Computed values

| Crystal | Case | Theory | net Hirshfeld charge on the Co atom [e] | Unpaired spin population on cobalt from Hirshfeld analysis |
|---|---|---|---|---|
| gaseous CoCp(CO)(N2)⁻ | doublet, in loosely held pieces, anion of: carbonyl(cyclopentadienyl)(dinitrogen)cobalt | ωB97X-D3(BJ) | -0.08 | 1.31 |